Task: estimate the r²SCAN result for fcc Cu Σ3(111)[1-10] symmetrical tilt grain boundary with Ir solute (ground-state solute position, one solute per 0.66 nm² of boundary).
Answer: d_min(Ir-Cu) at the Ir solute 2.56 Å, Q_Bader(Ir solute) -0.67 e and Voronoi volume V_V of solute Ir 11.9 Å^3